Simulation summary

formula; space group; method; remark; ω_max(Γ) [cm-1]
Mo3W5; P-4m2; PET-MAD-S 1.6 (machine-learned potential); without LO-TO splitting; 245